Calculated properties

crystal	case	functional	total net spin on carbon atoms [electrons]	total net spin on fluorine atoms [electrons]	total net spin on silicon atoms [electrons]
4H-SiC	(C_Si–F_C) defect complex, polytype: 4H, defect charge: +2, total spin: 1/2, Si site: hexagonal, C site: quasi-cubic, approx. defect point group: Cs	PBEsol on HSE06 geometries	0.61	0.03	0.35